First-principles data

gas-phase reaction CH3CH2N(CH3)CH3 → CH3CH2NCH3 + CH3 by ωB97M-V//PBE0-D3(BJ) (remark: not checked against measurements) => reaction enthalpy at 298 K 322.8 kJ/mol
cubic GaAs, Ta-on-Ga substitution, charge +1, spin 1/2, about D2d symmetry, nucleus: As with 4 Ga at 2.45 to 2.46 Å, 4.7 Å from the atom with the most spin, mean of 8 alike by hybrid DFT (HSE06) (remark: the isotropic part lacks core polarization; in a test radical the isotropic part was over 25% off the all-electron value) => principal ⁷⁵As hyperfine value (smallest in size) 1.08 MHz, principal ⁷⁵As hyperfine value (middle in size) 1.47 MHz, principal ⁷⁵As hyperfine value (largest in size) 2.96 MHz
tungsten cluster (n = 5) on a bare monoclinic-phase WO3(001) substrate, lowest total energy among the structures sampled, no cluster-surface reaction by rev-vdW-DF2 (remark: the same calculation in r2SCAN+rVV10 missed its lab check; may include a change of the surface itself; an atom lies within the surface; includes the cost of raising sunken adatoms to the surface; rests on an intact structure that is metastable against reacting with the surface) => binding energy per atom against isolated adatoms (positive if bound) -0.17 eV, energy to detach one atom as an isolated adatom 0.22 eV
wurtzite GaN alloyed with Be and Zr at 25% and 25% of the cation sites, respectively, stress-free, Ga24Be12Zr12N48 SQS supercell, one configuration by hybrid DFT (HSE06) (remark: this method missed its lab check) => calculated band gap (counting any defect levels) 3.29 eV